Hf2ON2 [No. 12] by DFT-HSE06 => net magnetic moment 0.00 μB per atom
Ni4Mn3Mg [No. 229] by DFT-r2SCAN => volume 12.6 Å³ per atom
Ru8CrV6Ti [No. 221] by DFT-r2SCAN => bulk modulus 243 GPa
SrCe2Se4 [I-42d], (110) surface by DFT-r2SCAN => surface energy 0.69 J/m²
marcasite-type MnSb2 [Pnnm] by DFT-PBEsol => shear modulus 57 GPa, Young's modulus 138 GPa
BaCl2 [No. 189] by r²SCAN+rVV10 => shear modulus 17 GPa, Young's modulus 45 GPa
BeMgH4 [No. 63] by DFT-HSE06 => calculated band gap 4.10 eV
(111)-oriented antifluorite Sr2Si surface by DFT-r2SCAN => ionization potential 2.45 eV
TiScN2 [No. 166] by DFT-HSE06 => bulk modulus in HSE06 264 GPa, shear modulus in HSE06 200 GPa, Young's modulus in HSE06 480 GPa
VPtSbS6 [No. 10] by HSE06+D3 => net magnetic moment 0.00 μB per atom
Cu3Bi2O6 [No. 166] by r²SCAN+U+rVV10 => formation energy -0.95 eV per atom
W2SnHf2Se10 [No. 149], spin polarization neglected by r²SCAN+rVV10 => density 7.35 g/cm³, cohesive energy 4.95 eV/atom, states at Fermi level 0.128 per eV per atom
Ga2Ag3P3 [No. 3] by r²SCAN+rVV10 => formation energy -0.20 eV per atom
P3N5 [No. 14] by DFT-r2SCAN => energy above competing phases 24 meV/atom
Bi3ScAs4 [No. 6] by r²SCAN+rVV10 => volume 26.2 Å³ per atom
LiBe4BN4 [Pmmn] by diffusion Monte Carlo on cohesion (with LDA's fixed nodes, against r²SCAN) => correction by diffusion Monte Carlo to the cohesive energy -0.14 eV per atom
Cs2SnI4 [Cmce] by DFT-HSE06 => calculated least direct gap 1.32 eV, calculated band gap with spin-orbit coupling 1.12 eV
C30H10O2N10S12 [P-1] by HSE06+D3 => formation energy 0.13 eV per atom
CrMnBO4 [No. 62] by r²SCAN+U => net magnetic moment 0.00 μB per atom
SrHfPtAu2 [C2/m], no spin by DFT-r2SCAN => density 12.44 g/cm³, cohesive energy 5.05 eV/atom, states at Fermi level 0.418 per eV per atom
AlVO4B [No. 62] by PBEsol+DMFT at 600 K, paramagnetic => largest instantaneous local moment along one axis by DMFT 3.01 μB, paramagnet's largest lasting local moment along one axis by DMFT 2.94 μB, gap of the paramagnet by DMFT 3.0 eV
In2YN3 [No. 31] by DFT-r2SCAN => formation energy -0.69 eV per atom
VSbO4Se [P2] by r²SCAN+U+rVV10 => formation energy -1.72 eV per atom
AgLi2SiO4 [No. 15] by DFT-r2SCAN => bulk modulus 92 GPa